First-principles data

PBEsol gives the (1 0 0) surface of tetragonal Ba-La-Au compound BaLaAu4 (space group I-4m2) (6.3 Å thick) a work function of 3.34 eV.
optB88-vdW gives the (1 0 0) surface of tetragonal strontium palladium indium silicide SrPd2InSi (space group P4/nmm) (4.3 Å thick) a work function of 3.59 eV.
HSE06 predicts that a (110) slab of Sc-Ru-Ag compound Sc3RuAg2 (thickness: approx. 9 Å, indexing: ordered cell, substitution: Cu for outermost Ag) has a work function of 3.52 eV.
LDA predicts that the (11-20) surface of rhombohedral Sr-Ca-Pt-Al compound SrCaPtAl (space group R3m) (6.5 Å thick) has a work function of 3.20 eV.
r2SCAN+SOC gives the (100) surface of TiPtSi2 (space group Pmn21) (4.0 Å film) a work function of 4.64 eV.
HISS gives the (0 1 0) surface of monoclinic scandium iron telluride Sc4FeTe (space group C2/c) (12.1 Å thick) a work function of 3.07 eV.
MS1 gives the (1 1 0) surface of tetragonal Mg-Ru-Ga compound MgRuGa (space group I4mm) (9.0 Å thick) a work function of 4.22 eV.
HLE17 predicts that the (1 0 0) surface of tetragonal Hf-Co-Au compound Hf2Co2Au (space group P4/mbm) (6.9 Å thick) has a work function of 4.05 eV.
LDA predicts that the (1 1 0) surface of tetragonal W-Ru-Ga compound WRu2Ga (space group P4/mmm) (4.2 Å thick) has a work function of 5.11 eV.
HSE06 gives the (100) surface of BaPtGa (space group P4/nmm) (11.6 Å film) a work function of 2.73 eV.
HISS predicts that the (1 0 0) surface of tetragonal Sr-Mg-In compound Sr2MgIn2 (space group P4/mbm) (15.8 Å thick) has a work function of 2.60 eV.
HSE06 gives the (1 0 0) surface of tetragonal Ca-La-Pt compound CaLa2Pt2 (space group P4/mbm) (7.9 Å thick) a work function of 2.69 eV.
r2SCAN gives the (1 0 0) surface of tetragonal scandium indium nitride Sc2InN3 (space group P4/nmm) (8.0 Å thick) a work function of 3.62 eV.
PBEsol gives the (11-20) surface of rhombohedral strontium titanium antimonide SrTiSb2 (space group R-3m) (8.2 Å thick) a work function of 3.69 eV.
PBEsol gives the (1 0 1) surface of tetragonal Nb-V-Mn compound NbV4Mn5 (space group P4/mmm) (8.5 Å thick) a work function of 4.05 eV.
LDA predicts that the (0001) surface of hexagonal Cr-Al compound CrAl3 (space group P63/mmc) (6.8 Å thick) has a work function of 4.60 eV.
r2SCAN+rVV10 gives the (1 0 1) surface of tetragonal Sr-Pd-Ga compound Sr2PdGa10 (space group I4/mmm) (4.3 Å thick) a work function of 3.93 eV.
OFR2 gives the (0 0 1) surface of triclinic Sn-Hg-Bi compound Sn2HgBi2 (space group P-1) (11.5 Å thick) a work function of 4.04 eV.
PBEsol+SOC gives the (11-20) surface of rhombohedral Pd-Ni-Cu compound PdNiCu2 (space group R-3m) (3.9 Å thick) a work function of 4.68 eV.
BEEF-vdW gives the (11-20) surface of rhombohedral RhTeS2 (space group R-3m) (10.6 Å thick) a work function of 4.90 eV.
r2SCAN+SOC gives the (001) surface of ZrTa5Ru6 (space group P2/m) (13.6 Å film) a work function of 4.66 eV.
vdW-DF-C09 gives the (10-10) surface of rhombohedral Mg-Y compound Mg5Y (space group R32) (8.0 Å thick) a work function of 2.68 eV.
HSE06 predicts that the (10-10) surface of trigonal lanthanum vanadium nitride LaVN2 (space group P3121) (16.0 Å thick) (remark: doubtful) has a work function of 2.93 eV.
PBEsol predicts that the (1 1 0) surface of orthorhombic Sr-Ni-Al compound SrNiAl2 (space group Cmcm) (7.7 Å thick) has a work function of 2.93 eV.